Formula  Space group  Theory  Result
Sr3Ag2Al7  R-3m  r²SCAN  plasma energy ħω_p 4.45 eV; RMS Fermi velocity 6.56 ×10⁵ m/s; electrical resistivity times electron MFP 17.2 ×10⁻¹⁶ Ω m²; lowest Drude plasma frequency 3.56 eV; maximum plasma frequency 4.84 eV; figure of merit ρλ along the optimal transport axis 15.1 ×10⁻¹⁶ Ω m²
Ti2MoGa3  Cmmm  r²SCAN  plasma energy ħω_p 2.52 eV; RMS Fermi velocity 3.52 ×10⁵ m/s; electrical resistivity times electron MFP 29.6 ×10⁻¹⁶ Ω m²; lowest Drude plasma frequency 2.39 eV; maximum plasma frequency 2.72 eV; figure of merit ρλ along the optimal transport axis 25.1 ×10⁻¹⁶ Ω m²
SSe₃Te₄Y₈  #166  r2SCAN+rVV10  plasma energy ħω_p 2.36 eV; RMS Fermi velocity 4.25 ×10⁵ m/s; electrical resistivity times electron MFP 40.7 ×10⁻¹⁶ Ω m²; lowest Drude plasma frequency 1.42 eV; maximum plasma frequency 2.70 eV; figure of merit ρλ along the optimal transport axis 32.0 ×10⁻¹⁶ Ω m²
Fe₉NbSc₂  #166  r²SCAN  plasma energy ħω_p 3.14 eV; RMS Fermi velocity 3.22 ×10⁵ m/s; electrical resistivity times electron MFP 17.3 ×10⁻¹⁶ Ω m²; lowest Drude plasma frequency 2.83 eV; maximum plasma frequency 3.28 eV; figure of merit ρλ along the optimal transport axis 15.7 ×10⁻¹⁶ Ω m²
PaPt2Al  P63/mmc  r²SCAN  plasma energy ħω_p 3.55 eV; RMS Fermi velocity 3.68 ×10⁵ m/s; electrical resistivity times electron MFP 15.4 ×10⁻¹⁶ Ω m²; lowest Drude plasma frequency 3.28 eV; maximum plasma frequency 4.03 eV; figure of merit ρλ along the optimal transport axis 12.9 ×10⁻¹⁶ Ω m²
As₂GaNa₂  #12  r²SCAN  plasma energy ħω_p 1.18 eV; RMS Fermi velocity 2.82 ×10⁵ m/s; electrical resistivity times electron MFP 115 ×10⁻¹⁶ Ω m²; lowest Drude plasma frequency 0.52 eV; maximum plasma frequency 1.88 eV; figure of merit ρλ along the optimal transport axis 48.7 ×10⁻¹⁶ Ω m²
Ag₄Au₂Mg  #1  r²SCAN  plasma energy ħω_p 6.75 eV; RMS Fermi velocity 10.6 ×10⁵ m/s; electrical resistivity times electron MFP 12.0 ×10⁻¹⁶ Ω m²; lowest Drude plasma frequency 6.36 eV; maximum plasma frequency 7.03 eV; figure of merit ρλ along the optimal transport axis 11.2 ×10⁻¹⁶ Ω m²
CuAu14Ga  Amm2  r²SCAN  plasma energy ħω_p 6.38 eV; RMS Fermi velocity 9.64 ×10⁵ m/s; electrical resistivity times electron MFP 12.4 ×10⁻¹⁶ Ω m²; lowest Drude plasma frequency 6.15 eV; maximum plasma frequency 6.78 eV; figure of merit ρλ along the optimal transport axis 11.3 ×10⁻¹⁶ Ω m²
Au₂GaGeLi₂  #187  r²SCAN  plasma energy ħω_p 6.92 eV; RMS Fermi velocity 11.1 ×10⁵ m/s; electrical resistivity times electron MFP 11.7 ×10⁻¹⁶ Ω m²; lowest Drude plasma frequency 6.72 eV; maximum plasma frequency 7.32 eV; figure of merit ρλ along the optimal transport axis 11.7 ×10⁻¹⁶ Ω m²
Rh4PdPt5  P4/mmm  r²SCAN  plasma energy ħω_p 6.25 eV; RMS Fermi velocity 4.21 ×10⁵ m/s; electrical resistivity times electron MFP 5.95 ×10⁻¹⁶ Ω m²; lowest Drude plasma frequency 5.18 eV; maximum plasma frequency 6.72 eV; figure of merit ρλ along the optimal transport axis 4.98 ×10⁻¹⁶ Ω m²
Ti3Rh2Cu  P4/mmm  r²SCAN  plasma energy ħω_p 3.51 eV; RMS Fermi velocity 3.01 ×10⁵ m/s; electrical resistivity times electron MFP 12.8 ×10⁻¹⁶ Ω m²; lowest Drude plasma frequency 1.68 eV; maximum plasma frequency 4.13 eV; figure of merit ρλ along the optimal transport axis 9.22 ×10⁻¹⁶ Ω m²
TiYZn₄  #216  r²SCAN  plasma energy ħω_p 4.24 eV; RMS Fermi velocity 4.80 ×10⁵ m/s; electrical resistivity times electron MFP 14.8 ×10⁻¹⁶ Ω m²; transport spin polarization P_t -58 %
CaY4Pd15  P4/mmm  r²SCAN  plasma energy ħω_p 4.15 eV; RMS Fermi velocity 4.81 ×10⁵ m/s; electrical resistivity times electron MFP 16.6 ×10⁻¹⁶ Ω m²; lowest Drude plasma frequency 3.88 eV; maximum plasma frequency 4.28 eV; figure of merit ρλ along the optimal transport axis 15.2 ×10⁻¹⁶ Ω m²
AgPd₆W  #123  r²SCAN  plasma energy ħω_p 3.27 eV; RMS Fermi velocity 4.43 ×10⁵ m/s; electrical resistivity times electron MFP 23.7 ×10⁻¹⁶ Ω m²; lowest Drude plasma frequency 1.57 eV; maximum plasma frequency 3.85 eV; figure of merit ρλ along the optimal transport axis 17.4 ×10⁻¹⁶ Ω m²
Ba3Pd6In5  Immm  r²SCAN  plasma energy ħω_p 3.56 eV; RMS Fermi velocity 4.78 ×10⁵ m/s; electrical resistivity times electron MFP 20.1 ×10⁻¹⁶ Ω m²; lowest Drude plasma frequency 3.14 eV; maximum plasma frequency 4.11 eV; figure of merit ρλ along the optimal transport axis 15.2 ×10⁻¹⁶ Ω m²
V3Fe2Pt3  Immm  r²SCAN  plasma energy ħω_p 4.06 eV; RMS Fermi velocity 3.66 ×10⁵ m/s; electrical resistivity times electron MFP 11.9 ×10⁻¹⁶ Ω m²; lowest Drude plasma frequency 2.83 eV; maximum plasma frequency 5.17 eV; figure of merit ρλ along the optimal transport axis 7.65 ×10⁻¹⁶ Ω m²